Simulation summary

MgZn4S3Se2 in R3m, +2.4% uniaxial strain along [1-100], other dimensions held by PBE → hole effective mass (harmonic mean over directions) 0.383 m_0, E(ε) − E(0) 3.572 meV atom⁻¹, uniaxial stress (+ tensile, − compressive) 2.303 GPa
HfP₂S₆ in Fdd2, No. 43 by r²SCAN → hole effective mass (harmonic mean over directions) 1.623 m_0
Pb₂ZnO₃ in P4mm, No. 99 by LDA → hole effective mass (harmonic mean over directions) 1.296 m_0
SnSiO₄ in Fmmm, No. 69 by PBEsol (remark: doubtful) → hole effective mass (harmonic mean over directions) 1.568 m_0